Simulation summary

Ba2LaTaO6 [P21/c]
functional: DFT (r2SCAN)
shortest Ta nearest-neighbour distance: 2.004 angstrom
longest Ta bond length in the first coordination shell: 2.007 angstrom

TaTiSi4 [P2/c]
functional: DFT (r2SCAN)
shortest Ta nearest-neighbour distance: 2.581 angstrom
longest Ta bond length in the first coordination shell: 3.228 angstrom

In2TaNbO8 [P2]
functional: DFT-PBEsol
shortest Ta nearest-neighbour distance: 1.903 angstrom
longest Ta bond length in the first coordination shell: 2.118 angstrom

M'-YTaO4
functional: hybrid DFT (HSE06)
shortest Ta nearest-neighbour distance: 1.864 angstrom
longest Ta bond length in the first coordination shell: 2.190 angstrom

double perovskite LiLa2TaO6
functional: hybrid DFT (HSE06)
shortest Ta nearest-neighbour distance: 1.978 angstrom
longest Ta bond length in the first coordination shell: 1.992 angstrom